First-principles data

Co3Ni5 (P2/m) by EAM (force field) → atomic volume 11.0 A^3/atom
orthorhombic NbW3CN3 (Pmm2, orthorhombic) by PET-OMat-S (machine-learned potential) → atomic volume 10.6 A^3/atom